| Formula | Symmetry | System | Method | Calculated band gap [eV] | measured |
|---|---|---|---|---|---|
| V₃Rh₅ | Amm2 | - | HSE12 | 0.0 | - |
| Cs3Rb2LiSb2 | R-3m | - | N12 | 0.5 | - |
| ScV₂N₃ | Immm | - | BEEF-vdW | 0.0 | - |
| YScIn₂N₄ | I4̄m2 | +1.5% equibiaxial strain in (001) | HSE06 hybrid DFT | 2.2 | - |
| CaNiZn | Imma | in the CaNiAu lattice | HSE06 hybrid DFT | 0.0 | - |
| Ti2SiN | R-3m | - | HSE06 hybrid DFT | 0.0 | - |
| InBr2I | P63/mmc | - | DFT (PBEsol) | 0.9 | - |
| ordered Hg₀.₂₅Zn₀.₇₅Se | P4̄3m | - | r2SCAN-L | 0.9 | - |
| stannite Cu2CdSnS4 | I-42m | - | PBE0 | 1.9 | band gap = 1.4 eV (tetragonal) |
| Mn₄Fe | I4/m | under 6 GPa pressure | AM05 | 0.0 | - |
| GaSc₂Au | Fm3̄m | - | HSE06 hybrid DFT | 0.0 | - |
| Ga2Al2N3P | P3m1 | - | r2SCAN meta-GGA | 0.0 | - |
| SnMoS₄ | Pm | - | HISS+SOC | 0.0 | - |
| zinc molybdate | I4₁/a | - | r2SCAN50 | 6.3 | ZnMoO4 (wolframite, P2/c): band gap = 3.22 eV |
| ordered K₀.₅Rb₀.₅SrBi | P4mm | - | DD-RSH-CAM | 1.4 | - |
| InGa₅As₃Sb₃ | P3m1 | under biaxial strain of +2.4% in the (0001) plane, other dimensions fixed | r2SCAN+D3(BJ)-ATM+SOC | 0.0 | - |